Computed values

| Formula | Symmetry | Theory | Remark | Result |
|---|---|---|---|---|
| AcTeBr | Pmmn, #59 | r²SCAN | - | mass density 5.48 g/cc; E_hull (compound itself excluded from the hull) 106 meV atom⁻¹; cohesion energy 4.42 eV atom⁻¹ |
| SnAgPd2 | Fm-3m, #225 | r²SCAN | - | theoretical energy gap 0.00 eV |
| CaZrO3 | R3c | r²SCAN | without LO-TO splitting | top zone-centre optical mode 769 1/cm |
| AlMg2Na5F12 | R3, #146 | r²SCAN | - | mass density 3.02 g/cc; E_hull (compound itself excluded from the hull) 33 meV atom⁻¹; cohesion energy 4.57 eV atom⁻¹ |